First-principles data

We ran DFT (PBEsol) on Cu3Si2 in No. 166 (remark: without LO-TO splitting) and found that its highest zone-center phonon frequency is 340 cm-1. When MoInO4 in Cmmm is calculated with DFT (PBEsol) (remark: without LO-TO splitting), the highest zone-center phonon frequency is 776 cm-1. When CsAgS3 in C2/c is calculated with DFT (PBEsol) (remark: without LO-TO splitting), the highest zone-center phonon frequency is 415 cm-1. We ran PET-OMat-S (machine-learned potential) on BiCuTlCl6 in No. 5 (remark: without LO-TO splitting) and found that its highest zone-center phonon frequency is 254 cm-1. When Zn2Cd3S2Se3 in No. 160 is calculated with Stillinger-Weber (force field) (remark: without LO-TO splitting), the highest zone-center phonon frequency is 439 cm-1. When Cu3Pt3Ti2 in No. 155 is calculated with PET-OMat-S (machine-learned potential) (remark: without LO-TO splitting), the highest zone-center phonon frequency is 290 cm-1. When Zn2Ba3P4 in No. 12 is calculated with DFT (PBEsol) (remark: without LO-TO splitting), the highest zone-center phonon frequency is 416 cm-1. When AlInSc2N4 in No. 123 is calculated with MACE-MPA-0+D3(BJ) (machine-learned potential) (remark: without LO-TO splitting), the highest zone-center phonon frequency is 703 cm-1. When ZnAuYLa in No. 99 is calculated with DFT (PBEsol) (remark: without LO-TO splitting), the highest zone-center phonon frequency is 143 cm-1. When CaCu2As2 in P4/nmm is calculated with SevenNet-0 (machine-learned potential) (remark: without LO-TO splitting), the highest zone-center phonon frequency is 232 cm-1. We ran MACE-MPA-0 (machine-learned potential) on Ag2GeS3 in No. 14 (remark: without LO-TO splitting) and found that its highest zone-center phonon frequency is 395 cm-1. We ran DFT (PBEsol) on Ti4IrRh in P4/mmm (remark: without LO-TO splitting) and found that its highest zone-center phonon frequency is 355 cm-1. When Pd2Sc3Mg in No. 123 is calculated with MACE-MPA-0 (machine-learned potential) (remark: without LO-TO splitting), the highest zone-center phonon frequency is 234 cm-1. We ran DFT (PBEsol) on Cu2GeSSe2 in No. 36 (remark: without LO-TO splitting) and found that its highest zone-center phonon frequency is 320 cm-1. We ran EAM (force field) on PdPt3 in No. 194 (remark: without LO-TO splitting) and found that its highest zone-center phonon frequency is 188 cm-1. We ran SevenNet-0 (machine-learned potential) on In2PtCa8 in No. 12 (remark: without LO-TO splitting) and found that its highest zone-center phonon frequency is 182 cm-1.